Calculated properties

LDA predicts that a rutile cell of 8 TiO2 formula units with 2 Ti replaced with Ga and 1 O atom removed ((101) epilayer commensurately strained on RuO2, most stable atomic arrangement identified, sp. gr. P1, crystallographic axes of ideal rutile) (remark: the same calculation in PBEsol on the r2SCAN+rVV10 structure missed its lab check; for one orientation of the dopants) has an optical permittivity along a of 6.30, an optical permittivity along b of 6.10 and an optical permittivity along c of 7.04.
LDA predicts that a (111) superlattice of perovskite SrTiO3 and SrHfO3 (1 and 1 cation planes in turn, stress-free, space group P21/c, pseudocubic axes a ≤ b ≤ c) (remark: the same calculation in PBEsol on the r2SCAN+rVV10 structure missed its lab check) has an optical permittivity along a of 5.24, an optical permittivity along b of 5.27 and an optical permittivity along c of 5.27.
PBEsol on r2SCAN+rVV10 geometries predicts that the rutile polymorph of TiO2 (epitaxial (111) film, 25% of the misfit to WO2 accommodated elastically, space group C2/c, undistorted rutile axes with a ≤ b) (remark: this method missed its lab check) has an optical permittivity along a of 7.10, an optical permittivity along b of 7.10 and an optical permittivity along c of 8.71.
PBEsol on r2SCAN+rVV10 geometries gives the perovskite phase of BaZrO3 ((001) film at +1% biaxial strain, space group Fmmm, pseudocubic axes a ≤ b) (remark: this method missed its lab check; its symmetry isn't settled) an optical permittivity along a of 4.94, an optical permittivity along b of 4.93 and an optical permittivity along c of 4.95.
PBEsol predicts that (Sr, Ta) co-doped anatase TiO2 (1 Sr_Ti + 2 Ta_Ti in 8 f.u.) (lowest-energy configuration found, zero stress, space group P1, axes of the ideal anatase cell with a ≤ b) (remark: the same calculation in PBEsol on the r2SCAN+rVV10 structure missed its lab check) has an optical permittivity along a of 5.67, an optical permittivity along b of 5.64 and an optical permittivity along c of 5.26.
PBEsol gives rutile TiO2 with 1 Ti replaced by Hf in a supercell of 8 formula units ((110) film at +2% biaxial strain, space group Cm, the ideal rutile cell's axes a ≤ b) (remark: the same calculation in PBEsol on the r2SCAN+rVV10 structure missed its lab check; for one orientation of the dopants) an optical permittivity along a of 6.38, an optical permittivity along b of 6.38 and an optical permittivity along c of 7.68.
LDA predicts that the perovskite phase of LaAlO3 ((111) film at 0% biaxial strain, space group Imma, pseudocubic axes a ≤ b ≤ c) (remark: the same calculation in PBEsol on the r2SCAN+rVV10 structure missed its lab check) has an optical permittivity along a of 4.72, an optical permittivity along b of 4.77 and an optical permittivity along c of 4.78.
LDA gives an anatase TiO2 supercell of 16 formula units with 1 Ca substituting for Ti and 2 F for O (space group P-4m2, lowest-energy configuration sampled, fully relaxed at zero pressure, a ≤ b in the parent anatase frame) (remark: the same calculation in PBEsol on the r2SCAN+rVV10 structure missed its lab check) an optical permittivity along a of 6.21, an optical permittivity along b of 6.21 and an optical permittivity along c of 5.85.